DFT results

CuGaTeSe [Cc, no. 9], copper-site vacancy (V$_{Cu}$), in the growth that favours it most by r2SCAN+rVV10 with HSE06 band edges => E$_{form}$ (E$_{F}$ at midgap) -0.23 eV
K$_{3}$PaSn$_{2}$S$_{6}$ [C2/m, no. 12], tin-on-protactinium antisite defect (Sn$_{Pa}$), in the growth that favours it most by r2SCAN+rVV10 with HSE06 band edges => E$_{form}$ (E$_{F}$ at midgap) 0.59 eV
Sr$_{2}$P$_{2}$S$_{6}$ [P2$_{1}$/c, no. 14], strontium-site vacancy (V$_{Sr}$), in the growth that favours it most by r2SCAN with HSE06 band edges (remark: further charges may be stable) => E$_{form}$ (E$_{F}$ at midgap) 0.01 eV
Mg$_{2}$C$_{3}$ [C2/m, no. 12], aluminum-for-carbon substitution (Al$_{C}$), site 2a at 0 0 0, in the growth that favours it most by r2SCAN with HSE06 band edges => E$_{form}$ (E$_{F}$ at midgap) 3.73 eV
B-Ta$_{2}$O$_{5}$, titanium interstitial defect (Ti$_{i}$), in the growth that favours it most by r2SCAN with HSE06 band edges => E$_{form}$ (E$_{F}$ at midgap) -4.31 eV
Cs$_{2}$NaErCl$_{6}$ [Fm$\bar{3}$m, no. 225], sodium-site vacancy (V$_{Na}$), in the growth that favours it most by r2SCAN+rVV10 with HSE06 band edges (remark: further charges may be stable) => E$_{form}$ (E$_{F}$ at midgap) -0.40 eV
Mg4TiN4 [P-1], S on N's site, site 2i at 0.34 0.32 0.53, in the growth that favours it most by r2SCAN with HSE06 band edges (remark: further charges may be stable) => E$_{form}$ (E$_{F}$ at midgap) 0.43 eV
AgCd$_{2}$GaSe$_{4}$ [I$\bar{4}$2m, no. 121], gallium-site vacancy (V$_{Ga}$), in the growth that favours it most by r2SCAN+rVV10 with HSE06 band edges (remark: further charges may be stable) => E$_{form}$ (E$_{F}$ at midgap) 2.23 eV
zinkosite (ZnSO$_{4}$), oxygen interstitial (O$_{i}$), in the growth that favours it most by r2SCAN with HSE06 band edges (remark: By its imaginary polar vibration the perfect crystal would distort at 0 K, and these numbers are for the undistorted form) => E$_{form}$ (E$_{F}$ at midgap) 3.35 eV
GeAs4Te7 [P-3m1], Te vacancy, site 2d at 1/3 2/3 0.65, in the growth that favours it most by r2SCAN+rVV10 with HSE06 band edges (remark: further charges may be stable) => E$_{form}$ (E$_{F}$ at midgap) 0.93 eV
Ac$_{3}$Si$_{2}$S$_{8}$I [C2/c, no. 15], sulfur-site vacancy (V$_{S}$), site 8f at 0.22 0.43 0.41, in the growth that favours it most by r2SCAN+rVV10 with HSE06 band edges (remark: further charges may be stable) => E$_{form}$ (E$_{F}$ at midgap) 1.56 eV
strontium zinc titanium sulfide Sr2ZnTiS5 [Cmc21, No. 36], S-site vacancy (V_S), at (0, 0.28, 0.04) on Wyckoff site 4a, growth optimized to form this defect by r2SCAN with HSE06 band edges (remark: further charges may be stable; By its imaginary polar vibration the perfect crystal would distort at 0 K, and these numbers are for the undistorted form) => E$_{form}$ (E$_{F}$ at midgap) 0.08 eV
Ca$_{4}$AsPO [I4mm, no. 107], phosphorus-site vacancy (V$_{P}$), in the growth that favours it most by r2SCAN with HSE06 band edges (remark: further charges may be stable) => E$_{form}$ (E$_{F}$ at midgap) 0.07 eV
CaGe$_{4}$O$_{9}$ [C2, no. 5], calcium-on-germanium antisite defect (Ca$_{Ge}$), site 4c at 0.22 0.29 0.32, in the growth that favours it most by r2SCAN with HSE06 band edges (remark: further charges may be stable) => E$_{form}$ (E$_{F}$ at midgap) 4.32 eV
ordered BeSn$_{0.5}$Si$_{0.5}$As$_{2}$ [I$\bar{4}$, no. 82], silicon-on-tin antisite defect (Si$_{Sn}$), in the growth that favours it most by r2SCAN with HSE06 band edges => E$_{form}$ (E$_{F}$ at midgap) 0.03 eV
Pb3ZrTi2O9 [Pmm2], interstitial H, in the growth that favours it most by r2SCAN with HSE06 band edges => E$_{form}$ (E$_{F}$ at midgap) 0.52 eV